DFT results

- cubic gallium phosphide, N–Si complex (NP–SiGa), defect charge of -1: r²SCAN (remark: such values missed their lab check, which had only other elements; one k-point can split like atoms by about 0.3 eV) initial-state P 2p core-level shift (CLS) in binding energy vs. pristine bulk, mean over 2 atoms 4.1 Å from the defect centre -0.41 eV, initial-state P 2p core-level shift (CLS) in binding energy vs. pristine bulk, mean over 2 atoms 4.2 Å from the defect centre -0.39 eV, initial-state Ga 2p core-level shift (CLS) in binding energy vs. pristine bulk, mean over 2 atoms 4.6 Å from the defect centre 0.06 eV, initial-state Ga 2p core-level shift ΔEB with respect to the perfect crystal for the atom at 4.7 Å from the defect centre -0.52 eV